First-principles data

| Formula | Case | Functional | Remark | Passivation reaction energy relative to O2 molecules, with the Fermi level at Al0.25Ga0.75N midgap (negative if exothermic) [eV] | Passivation reaction energy (negative if exothermic) from H2O, releasing H2 (Fermi level at mid-gap of Al0.25Ga0.75N) [eV] |
|---|---|---|---|---|---|
| Ga dangling bond (backed by three N) after O addition, near the Al2O3/Al0.25Ga0.75N(0001) interface | at a depth of 0.8 Å in Al0.25Ga0.75N, measured from interface 1 between its Ga face (0001) and Al2O3 | hybrid DFT (HSE06) | one site in one model; the site was built around H, so may be tight; a lower structure may be missing; the passivant also bonds to other atoms; not checked against measurements | -1.04 | 1.58 |